Computed values

PBEsol gives the (11-20) surface of ordered Cd0.5Zn0.5Te (R3m, rhombohedral) (8.8 Å thick layer) an average nearest-neighbor distance of 2.638 Å, a vertical distance between the film's topmost and bottommost nuclei of 7.425 Å and a minimum atomic pair distance r_min of 2.578 Å.

r2SCAN predicts that the (11-20) surface of ordered Cd0.5Zn0.5O (R3m, rhombohedral) (3.4 Å thick layer) has an average nearest-neighbor distance of 1.902 Å, a vertical distance between the film's topmost and bottommost nuclei of 1.856 Å and a minimum atomic pair distance r_min of 1.824 Å.

PBEsol predicts that the (001) surface of Na4IrO4 (I4/m, tetragonal) (7.0 Å thick layer) has an average nearest-neighbor distance of 2.077 Å, a vertical distance between the film's topmost and bottommost nuclei of 4.740 Å and a minimum atomic pair distance r_min of 1.914 Å.

PBE predicts that the (11-20) surface of rhombohedral perovskite lanthanum gallium oxide (5.6 Å thick layer) has an average nearest-neighbor distance of 2.020 Å, a vertical distance between the film's topmost and bottommost nuclei of 4.708 Å and a minimum atomic pair distance r_min of 1.878 Å.

PBE gives the (11-20) surface of CsNaCl2 (R-3m) (4.4 Å film) an average nearest-neighbor distance of 2.848 Å, a vertical distance between the film's topmost and bottommost nuclei of 2.851 Å and a minimum atomic pair distance r_min of 2.686 Å.

PBE predicts that the (010) surface of MgCd3O4 (Cm) (5.3 Å film) has an average nearest-neighbor distance of 2.047 Å, a vertical distance between the film's topmost and bottommost nuclei of 3.773 Å and a minimum atomic pair distance r_min of 1.907 Å.

PBEsol predicts that the (11-20) surface of ordered In0.5Ga0.5P (P3m1, trigonal) (6.0 Å thick layer) has an average nearest-neighbor distance of 2.380 Å, a vertical distance between the film's topmost and bottommost nuclei of 4.548 Å and a minimum atomic pair distance r_min of 2.303 Å.

PBE predicts that the (001) surface of rock-salt ZnO (Fm-3m) (4.3 Å film) has an average nearest-neighbor distance of 2.134 Å, a vertical distance between the film's topmost and bottommost nuclei of 2.212 Å and a minimum atomic pair distance r_min of 2.134 Å.

PBE gives the (11-20) surface of ordered In0.5Al0.5P0.5Sb0.5 (P3m1, trigonal) (8.5 Å thick layer) an average nearest-neighbor distance of 2.515 Å, a vertical distance between the film's topmost and bottommost nuclei of 7.717 Å and a minimum atomic pair distance r_min of 2.352 Å.

PBE predicts that the (010) surface of Al3PAs2 (Imm2, orthorhombic) (18.0 Å thick layer) has an average nearest-neighbor distance of 2.412 Å, a vertical distance between the film's topmost and bottommost nuclei of 16.44 Å and a minimum atomic pair distance r_min of 2.353 Å.

r2SCAN predicts that the (110) surface of ordered Hf0.5Ti0.5N (P4/mmm, tetragonal) (4.4 Å thick layer) has an average nearest-neighbor distance of 2.122 Å, a vertical distance between the film's topmost and bottommost nuclei of 2.344 Å and a minimum atomic pair distance r_min of 2.113 Å.

PBEsol predicts that a (100) thin film of Na3Sn (thickness of about 10 Å, with substitution of the outermost Na by Cd) has an average nearest-neighbor distance of 3.129 Å, a geometric thickness (center to center of the outermost atoms) of 8.184 Å and a minimum distance d_min from a substitution site to any atom in the rest of the slab of 3.029 Å.

PBE predicts that the (10-10) surface of ZrTaC2 (R-3m, rhombohedral) (5.6 Å thick layer) has an average nearest-neighbor distance of 2.083 Å, a vertical distance between the film's topmost and bottommost nuclei of 4.465 Å and a minimum atomic pair distance r_min of 1.993 Å.

PBE+D3(BJ) gives a freestanding sheet of ordered BiSbSe1.5Te1.5 (Cm, monoclinic) (1-layer) an average nearest-neighbor distance of 2.913 Å, a geometric thickness (center to center of the outermost atoms) of 7.449 Å, a lattice constant a of 4.176 Å and a b-axis lattice constant of 7.232 Å.

PBEsol predicts that the (101) surface of BaCo2As2 (I4/mmm, tetragonal) (11.1 Å thick layer) has an average nearest-neighbor distance of 2.452 Å, a vertical distance between the film's topmost and bottommost nuclei of 10.00 Å and a minimum atomic pair distance r_min of 2.214 Å.

LDA gives the (001) surface of Co2Al5 (C2/m, monoclinic) (11.9 Å thick layer) an average nearest-neighbor distance of 2.398 Å, a vertical distance between the film's topmost and bottommost nuclei of 10.95 Å and a minimum atomic pair distance r_min of 2.378 Å.